At the DFT-HSE06 level, V3PtN (Pm-3m) shows an atomic volume of 12 Å³ per atom.

According to DFT-PBEsol, In5N2P2As (#160) (+0.8% (0001) biaxial strain) has a density of electronic states g(E) within roughly 0.2 eV on either side of the Fermi level of 0.086 states/eV per atom, a strain energy of 1.221 meV per atom and a mean in-plane stress σ∥ (positive = tensile) of 1.086 GPa.

According to DFT-HSE06, Cu2HgSiSe4 (I-42m) (-1.5% biaxial strain in the (001) plane) has an atomic volume of 23 Å³ per atom.

According to DFT-PBEsol, ordered Al0.5Ga1.5S3 (#1) has an incompressibility of 34 GPa.

At the DFT-HSE06 level, Fr6Te2SeS (#143) shows a calculated band gap of 2.2 eV.

According to DFT-r2SCAN, the Ba-Cd-Ga compound BaCdGa (#194) (at the lattice parameters of BaCdSn) has a density of electronic states g(E) within roughly 0.2 eV on either side of the Fermi level of 1.176 states/eV per atom.

According to DFT-r2SCAN, Na2LiTlCl6 (Fm-3m) has a minimum optical phonon frequency ω_min at the Γ point (imaginary modes negative) of -90.20 cm⁻¹, a direction-averaged optical dielectric constant of 2.971, a static refractive index n(0) averaged over directions of 1.724 and an optical anisotropy Δn (ne − no) of 0.000.

At the MACE-MPA-0 (machine-learned potential) level, ordered W0.4Mo0.6C (#187) shows an atomic volume of 10 Å³ per atom.

According to DFT-PBEsol, IrGe2 (Fm-3m) has a ħω_p (directional average) of 6.224 eV, a direction-averaged ρλ of 10.83 10⁻¹⁶ Ω m², a Poisson's ratio (Hill) of 0.423, a polycrystalline longitudinal sound velocity of 4.194 km/s, a shear sound speed (polycrystalline) of 1.535 km/s and a Debye temperature from elastic constants of 201.1 K.

At the DFT-PBEsol level, KNS3 (#160) shows a minimum optical phonon frequency ω_min at the Γ point (imaginary modes negative) of -42.04 cm⁻¹.

At the DFT-r2SCAN level, the titanium molybdenum nitride Ti2Mo2N3 (#12) shows a density of electronic states g(E) within roughly 0.2 eV on either side of the Fermi level of 0.481 states/eV per atom.

At the DFT-HSE06 level, the tungsten ruthenium silicide WRu3Si4 (#146) (at the lattice parameters of WRu3Ge4) (remark: without LO-TO splitting) shows a highest phonon wavenumber at q = 0 (without LO–TO splitting) of 412 cm⁻¹.